DFT results

We ran r2SCAN on a Zn atom (bonded to 4 O; 3.08 Å from the defect) at an O vacancy holding two H (charge 0; as two H on metals; the missing O was bonded to 1 In and 3 Zn; nearest metals Zn at 1.8 Å, In at 1.8 Å, Zn at 2.2 Å, Zn at 2.7 Å and In at 3.2 Å) in non-crystalline In-Zn oxide of metal composition In:Zn = 1:2 (remark: such values missed their lab check; a learned potential made the glass) and found that its ⁶⁷Zn quadrupolar coupling constant C_Q is 11.6 MHz and its EFG asymmetry parameter η is 0.80.
When a Zn atom (bonded to 4 O; 2.74 Å from the defect) at interstitial H (charge +1; as a hydroxyl; nearest metals Zn at 2.4 Å, Zn at 2.4 Å, Zn at 2.7 Å, In at 2.8 Å and Ga at 2.9 Å) in reduced-density amorphous InGaZnO4 (ρ = 5.24 g cm⁻³) is calculated with HSE06 on r²SCAN geometries (remark: such values missed their lab check; a learned potential made the glass; includes a lasting rearrangement of the glass), the ⁶⁷Zn quadrupolar coupling constant C_Q is -23.1 MHz.
We ran HSE06 on r²SCAN geometries on a Zn atom (bonded to 4 O; 3.78 Å from the defect) at an O vacancy (charge +2; the missing O was bonded to 4 Zn; nearest metals Zn at 2.0 Å, Zn at 2.1 Å, Zn at 2.1 Å, Zn at 2.3 Å and Ga at 3.3 Å) in amorphous 5:1:6 indium-gallium-zinc oxide (remark: such values missed their lab check; a learned potential made the glass) and found that its ⁶⁷Zn quadrupolar coupling constant C_Q is 20.7 MHz.
When a Zn atom (bonded to 4 O; 3.75 Å from the defect) at interstitial H (charge -1; as a hydroxyl; nearest metals Zn at 2.4 Å, Zn at 2.6 Å, Zn at 2.7 Å, Zn at 2.9 Å and Zn at 3.0 Å) in amorphous In-Zn oxide (In:Zn = 1:5) is calculated with HSE06 on r²SCAN geometries (remark: such values missed their lab check; a learned potential made the glass; it may ionize in a larger cell; metals trap two of the electrons, and in HSE06 such forms are almost never as stable as charge +1), the ⁶⁷Zn quadrupolar coupling constant C_Q is 23.0 MHz.
We ran LAK on r²SCAN geometries on a Zn atom (bonded to 4 O; 2.83 Å from the defect) at interstitial H (charge -1; as a hydroxyl; nearest metals Zn at 2.5 Å, Ga at 2.5 Å, Zn at 2.6 Å, Ga at 2.7 Å and Zn at 2.8 Å) in amorphous Ga-Zn oxide (Ga:Zn = 1:2) (remark: such values missed their lab check; a learned potential made the glass; it may ionize in a larger cell; metals trap two of the electrons, and in HSE06 such forms are almost never as stable as charge +1) and found that its ⁶⁷Zn quadrupolar coupling constant C_Q is 21.6 MHz.
When a Zn atom (bonded to 4 O at 1.94 to 2.00 Å) (the 2nd highest in coupling of 3 such) in non-crystalline Ga-Zn oxide of metal composition Ga:Zn = 1:5 (no defects, quench #7) is calculated with r²SCAN with semicore states (remark: such values missed their lab check; a learned potential made the glass), the ⁶⁷Zn quadrupolar coupling constant C_Q is 9.2 MHz.
When a Zn atom (bonded to 4 O at 1.97 to 2.05 Å) in non-crystalline Ga-Zn oxide of metal composition Ga:Zn = 1:1 (no defects, quench #6) is calculated with LAK on r²SCAN geometries (remark: such values missed their lab check; a learned potential made the glass), the ⁶⁷Zn quadrupolar coupling constant C_Q is -14.7 MHz.
When a Zn atom (bonded to 4 O at 1.91 to 2.05 Å) in amorphous Ga-Zn oxide (Ga:Zn = 2:1) (defect-free, quenched sample 4) is calculated with r²SCAN with semicore states (remark: such values missed their lab check; a learned potential made the glass; the sign means little, as η is near 1), the ⁶⁷Zn quadrupolar coupling constant C_Q is -16.7 MHz.
When a Zn atom (bonded to 4 O; 3.40 Å from the defect) at interstitial H (charge -1; as H on metal; nearest metals Ga at 1.6 Å, Ga at 1.9 Å, Zn at 3.1 Å, In at 3.1 Å and Ga at 3.4 Å) in amorphous 2:1:2 indium-gallium-zinc oxide is calculated with r2SCAN (remark: such values missed their lab check; a learned potential made the glass; usually not the lowest form at this charge; includes a lasting rearrangement of the glass), the ⁶⁷Zn quadrupolar coupling constant C_Q is 34.5 MHz and the EFG asymmetry parameter η is 0.20.
We ran HSE06 on r²SCAN geometries on a Zn atom (bonded to 5 O; to 4 O without the defect; 3.98 Å from the defect) at interstitial H (charge -1; as a hydroxyl; nearest metals Zn at 2.6 Å, Zn at 2.6 Å, Zn at 2.6 Å, Ga at 2.7 Å and Zn at 2.7 Å) in amorphous 1:3:6 indium-gallium-zinc oxide (remark: such values missed their lab check; a learned potential made the glass; metals trap two of the electrons, and in HSE06 such forms are almost never as stable as charge +1; includes a lasting rearrangement of the glass; the sign means little, as η is near 1) and found that its ⁶⁷Zn quadrupolar coupling constant C_Q is -13.9 MHz.
When a Zn atom (bonded to 4 O; 3.51 Å from the defect) at an O vacancy with one H 2.5 Å away (charge -1; as H on metal; the missing O was bonded to 1 In and 3 Zn; the metals nearest to the vacant site are Zn at 1.5 Å, Zn at 1.7 Å, In at 2.1 Å, Zn at 2.1 Å and Zn at 3.1 Å) in amorphous In-Zn oxide (In:Zn = 1:3) is calculated with r2SCAN (remark: such values missed their lab check; a learned potential made the glass; it may ionize in a larger cell; metals trap two of the electrons, and in HSE06 such forms are almost never as stable as charge +1), the ⁶⁷Zn quadrupolar coupling constant C_Q is 19.5 MHz and the EFG asymmetry parameter η is 0.47.
When a Zn atom (neighbours O at 1.86, 1.87 and 1.95 Å; nearest metal Zn at 2.56 Å; 2.09 Å from the defect) at an O vacancy (charge +2; the missing O was bonded to 1 In and 2 Zn; nearest metals Zn at 2.1 Å, Zn at 2.1 Å, In at 2.5 Å, In at 3.4 Å and Zn at 3.5 Å) in non-crystalline In-Zn oxide of metal composition In:Zn = 1:1 is calculated with r2SCAN (remark: such values missed their lab check; a learned potential made the glass), the ⁶⁷Zn quadrupolar coupling constant C_Q is 48.6 MHz and the EFG asymmetry parameter η is 0.47.
We ran r2SCAN on a Zn atom (bonded to 5 O; 3.89 Å from the defect) at interstitial H (charge -1; as H on metal; nearest metals In at 1.9 Å, In at 2.2 Å, In at 2.7 Å, In at 2.8 Å and Ga at 2.9 Å) in amorphous 3:2:1 indium-gallium-zinc oxide (remark: such values missed their lab check; a learned potential made the glass; usually not the lowest form at this charge) and found that its ⁶⁷Zn quadrupolar coupling constant C_Q is -22.5 MHz and its EFG asymmetry parameter η is 0.21.
We ran HSE06 on r²SCAN geometries on a Zn atom (bonded to 4 O; 2.99 Å from the defect) at an O vacancy holding one H (charge -1; as H on metal; the missing O was bonded to 2 In, 1 Ga and 1 Zn; nearest metals In at 1.8 Å, In at 2.2 Å, Ga at 2.4 Å, Zn at 2.8 Å and Zn at 3.4 Å) in amorphous 2:1:3 indium-gallium-zinc oxide (remark: such values missed their lab check; a learned potential made the glass; it may ionize in a larger cell; metals trap two of the electrons, and in HSE06 such forms are almost never as stable as charge +1; includes a lasting rearrangement of the glass) and found that its ⁶⁷Zn quadrupolar coupling constant C_Q is 24.3 MHz.
We ran HSE06 on r²SCAN geometries on a Zn atom (bonded to 4 O; 2.28 Å from the defect) at interstitial H (charge -1; as a hydroxyl; nearest metals Zn at 2.3 Å, In at 2.5 Å, Zn at 2.5 Å, In at 2.7 Å and In at 3.0 Å) in amorphous 3:1:1 indium-gallium-zinc oxide (remark: such values missed their lab check; a learned potential made the glass; metals trap two of the electrons, and in HSE06 such forms are almost never as stable as charge +1; the sign means little, as η is near 1) and found that its ⁶⁷Zn quadrupolar coupling constant C_Q is 12.3 MHz.
We ran LAK on r²SCAN geometries on a Zn atom (bonded to 4 O; 3.71 Å from the defect) at interstitial H (charge -1; as a hydroxyl; nearest metals In at 2.6 Å, In at 2.7 Å, In at 2.7 Å, In at 3.0 Å and In at 3.1 Å) in non-crystalline In-Zn oxide of metal composition In:Zn = 5:1 (remark: such values missed their lab check; a learned potential made the glass; it may ionize in a larger cell; metals trap two of the electrons, and in HSE06 such forms are almost never as stable as charge +1; includes a lasting rearrangement of the glass) and found that its ⁶⁷Zn quadrupolar coupling constant C_Q is -14.6 MHz.
When a Zn atom (bonded to 4 O; 1.89 Å from the defect) at an O vacancy (charge +2; the missing O was bonded to 4 Zn; nearest metals Zn at 1.9 Å, Zn at 2.0 Å, Zn at 2.2 Å, Zn at 2.5 Å and Zn at 3.4 Å) in amorphous 1:1:4 indium-gallium-zinc oxide is calculated with LAK on r²SCAN geometries (remark: such values missed their lab check; a learned potential made the glass; includes a lasting rearrangement of the glass), the ⁶⁷Zn quadrupolar coupling constant C_Q is -20.4 MHz.
We ran r2SCAN on a Zn atom (bonded to 4 O; 3.81 Å from the defect) at an O vacancy (charge 0; the missing O was bonded to 1 In and 2 Ga; nearest metals Ga at 1.5 Å, Ga at 1.8 Å, In at 2.9 Å, In at 2.9 Å and Zn at 3.2 Å) in amorphous 1:2:1 indium-gallium-zinc oxide (remark: such values missed their lab check; a learned potential made the glass) and found that its ⁶⁷Zn quadrupolar coupling constant C_Q is -15.5 MHz and its EFG asymmetry parameter η is 0.87.
When a Zn atom (bonded to 3 O; to 4 O without the defect; 2.43 Å from the defect) at interstitial H (charge -1; as a hydroxyl; nearest metals Zn at 2.4 Å, Zn at 2.6 Å, In at 2.7 Å, In at 2.8 Å and In at 2.8 Å) in amorphous In-Zn oxide (In:Zn = 2:1) is calculated with HSE06 on r²SCAN geometries (remark: such values missed their lab check; a learned potential made the glass; it may ionize in a larger cell; metals trap two of the electrons, and in HSE06 such forms are almost never as stable as charge +1; the sign means little, as η is near 1), the ⁶⁷Zn quadrupolar coupling constant C_Q is 12.7 MHz.